DFT results

free-standing (0001) film of 6 cation layers cut from hexagonal (P-3m1) La2O3, 1 substitutional Lu on La sites per 53 Å² cell, cation layer 2, no adsorbates, 2×2 in-plane supercell, hkl relative to a 3.9 Å × 3.9 Å × 6.1 Å cell / LDA on r2SCAN+rVV10 geometries (remark: not checked against measurements) / solution energy (taking up bixbyite Lu2O3 and giving off hexagonal La2O3): 0.418 eV per Lu / change on doping in the vacuum-level step (face near the dopants minus far face): 0.06 eV
a free-standing (001) film of 6 cation layers cut from polar orthorhombic (Pca21) ZrO2, polar axis c, 1×2 cell, with 2 × (OH⁻ added on the positive face and H⁺ added on the negative face), doped with 2 Lu for Zr and 1 O vacancy per 53 Å² cell, dopants in the outermost cation layer at the polarization's negative face / PBEsol on r2SCAN+rVV10 geometries (remark: not checked against measurements) / solution energy (taking up bixbyite Lu2O3 and giving off monoclinic ZrO2): -0.194 eV per Lu